Simulation summary

According to r²SCAN, PdAl2Se4 (P-42m) has a formation energy from the elements of -0.67 eV per atom.